the gas-phase abstraction Ru(C6H6)(chd) + CH3 → Ru(cyclo[CH2CHCHCHCHCH])(C6H6) + CH4 (chd: 1,3-cyclohexadiene) was studied in ωB97M-V//ωB97X-D3(BJ) (remark: this method missed its lab check on activation energies), where its ΔH‡ (298 K, doublet path, vs. separated reactants) equals 33.1 kJ mol⁻¹.
Within r²SCAN, the nitrogen-on-oxygen substitutional defect in amorphous indium-gallium-zinc oxide (In:Ga:Zn molar ratio of 3:2:1) (at an O site originally bonded to Ga at 1.91 Å, In at 2.17 Å, In at 2.21 Å, Zn at 2.24 Å) (remark: a learned potential made the glass; not checked against measurements, and a related check on crystals missed; one site in one model) is found to have a reaction energy E<sub>r</sub> for occupying the vacant O site from ½N<sub>2</sub> (charge state going from 0 to -1, electron chemical potential at the CBM, negative if downhill) of 0.21 eV and a reaction energy E<sub>r</sub> for occupying the vacant O site from ½N<sub>2</sub> (charge state going from +2 to -1, electron chemical potential at the CBM, negative if downhill) of 1.48 eV.
Within binary-encounter-Bethe (BEB) theory on Hartree-Fock orbitals with an ωB97M-V threshold, gaseous Ta(NEt2)3 (name: tris(diethylamido)tantalum) (remark: not checked against measurements; Hartree-Fock's electronic state may differ from DFT's) is found to have a total electron impact ionisation cross-section at 8 eV of 2.29 Å², a total electron impact ionisation cross-section at 10 eV of 3.61 Å², a total electron impact ionisation cross-section at 12 eV of 5.21 Å², a total electron impact ionisation cross-section at 15 eV of 8.85 Å², a total electron impact ionisation cross-section at 20 eV of 18.0 Å² and a total electron impact ionisation cross-section at 30 eV of 31.7 Å².
Within rev-vdW-DF2, the reaction Zn(C2H5)(hfac)* → Zn(C2H5)* + hfac* on Ir(111) (hfac: hexafluoroacetylacetonate) is found to have a Zn–O distance in the transition state, breaking bond of 2.31 Å, an imaginary frequency of the transition state (magnitude, rigid slab) of 39 1/cm, a transition-state net Bader charge of the adsorbate of -0.62 e and a ΔZPE‡ (forward) of -0.02 eV.
Randomly located gold vacancy defects (V_Au) in AuAl<sub>2</sub> in Fm-3m (5.8 per 100 lattice sites, or 17% of the Au sites) was studied in GGA-PBEsol (remark: many defects may have changed form on relaxing), where its N(E<sub>F</sub>) equals 0.31 states/(eV atom).
ordered Mg<sub>0.5</sub>Zn<sub>0.5</sub>Ag in Fm-3m (r2SCAN structure) was studied in r²SCAN + SOC + Boltzmann transport with a constant relaxation time (remark: the same calculation in r2SCAN missed its lab check on Hall coefficients for a constant mean free path), where its low-field ordinary Hall constant at 295 K (positive if hole-like) equals 0.190 ×10⁻¹⁰ m³/C.
Within HSE06 ΔSCF on r²SCAN+rVV10 geometries, an N atom (bonded to 3 O) of gaseous nitric acid (HNO3) (isolated molecule) is found to have an E<sub>B</sub>(N 1s) (E<sub>vac</sub> = 0, calibrated to one experimental line) of 414.79 eV and a N 1s CLS relative to N coordinated to 3 H in an isolated NH<sub>3</sub> molecule of 9.27 eV.
a substrate-free HfO<sub>2</sub> film 8 cation layers thick, cut parallel to the (112) plane of the tetragonal P42/nmc crystal (indexed on a 3.6 × 3.6 × 5.2 Å cell, 2×1 cell, bare) was studied in r²SCAN+rVV10 (remark: not checked against measurements; it may have no barrier to the lower form; only metastable; the k-mesh can miss a band edge), where its electron affinity measured from the bulk E<sub>C</sub> to the mean of the two surface vacuum levels equals 2.08 eV.